Q: What does r²SCAN give for KBaB6Se [C2221]?
A: The magnetic moment is 0.00 μB per atom.

Q: What does r²SCAN give for Ba5LaTh25P32 [P2/m]?
A: The magnetic moment is 0.00 μB per atom.

Q: What does GGA-PBEsol give for HfSc8B12N2F [R3m] (remark: the magnetic order is undecided)?
A: The magnetic moment is 0.03 μB per atom.

Q: What does r²SCAN give for WPtSi4 [Cmce]?
A: The magnetic moment is 0.00 μB per atom.

Task: estimate the r²SCAN result for Pt7Hf6ScGe7 [Imm2].
Answer: magnetic moment 0.00 μB per atom

Q: What does r2SCAN+rVV10 give for SnNa2S3 [C2/m]?
A: The magnetic moment is 0.00 μB per atom.

Task: estimate the r2SCAN+rVV10 result for SnMgLi2Se4 [I-4].
Answer: magnetic moment 0.00 μB per atom

Q: What does r2SCAN+U+rVV10 give for Ni8O9 [R-3m]?
A: The magnetic moment is 0.00 μB per atom.

Task: estimate the r²SCAN result for Ba5In3HfTa3O18 [C2/m].
Answer: magnetic moment 0.00 μB per atom

Q: What does r²SCAN give for Zn2NiBa3 [Cmcm]?
A: The magnetic moment is 0.00 μB per atom.

Q: What does r²SCAN give for AuV3 [P4/nmm]?
A: The magnetic moment is 0.00 μB per atom.

Task: estimate the r²SCAN result for Ni12Ta3Ti [Fmm2].
Answer: magnetic moment 0.00 μB per atom

Q: What does r²SCAN give for Ir2VAl [Fm-3m]?
A: The magnetic moment is 0.00 μB per atom.

Task: estimate the r²SCAN result for Sr3Ge2Sb4 [P21/c].
Answer: magnetic moment 0.00 μB per atom

Q: What does r²SCAN give for Nb5K2O8 [P4mm] (remark: the magnetic order is undecided)?
A: The magnetic moment is 0.05 μB per atom.

Q: What does r²SCAN give for VAuO4 [C2/c]?
A: The magnetic moment is 0.00 μB per atom.

Q: What does r2SCAN+rVV10 give for SiB31P32 [R3m]?
A: The magnetic moment is 0.00 μB per atom.

Q: What does r²SCAN give for LaRuAl [P4/nmm]?
A: The magnetic moment is 0.00 μB per atom.

Q: What does r²SCAN give for In7Ag24Si [Pm-3m]?
A: The magnetic moment is 0.00 μB per atom.

Q: What does r2SCAN+rVV10 give for InHg3As3Se9 [I222]?
A: The magnetic moment is 0.00 μB per atom.

Task: estimate the GGA-PBEsol result for GaPtTa [F-43m].
Answer: magnetic moment 0.00 μB per atom

Task: estimate the r2SCAN+rVV10 result for TiThYKO6 [P4/nmm].
Answer: magnetic moment 0.00 μB per atom

Task: estimate the r²SCAN result for Ti4TaC3N2 [I4/mmm].
Answer: magnetic moment 0.00 μB per atom

Q: What does HSE give for Y2GeO4S [Pbcm]?
A: The magnetic moment is 0.00 μB per atom.